First-principles data

1. ordered Cs0.5Rb0.5Se3 (P1): MS-B86bl (remark: doubtful: it includes the strain energy of another functional's geometry) energy of mixing from CsSe3 and RbSe3 in the P-1 structure 2.210 meV/atom